Computed values

Calculations on Ru₃WNi₂Cu₂Al₈ in Fmmm with r2SCAN meta-GGA yield an average distance from W to its 14 nearest neighbors of 2.756 angstrom.
Calculations on RuW3Ni2Cu2Al8 in Fmmm with r2SCAN meta-GGA yield an average distance from W to its 14 nearest neighbors of 2.814 angstrom.
Calculations on Mo3WPt8 in Immm with r2SCAN meta-GGA yield an average distance from W to its 14 nearest neighbors of 2.871 angstrom.